SnCO4 (C2/m) was studied in HSE06@PBE, where its calculated band gap equals 3.2 eV.
WMoN2 (Cm) was studied in AM05, where its calculated band gap equals 0.0 eV.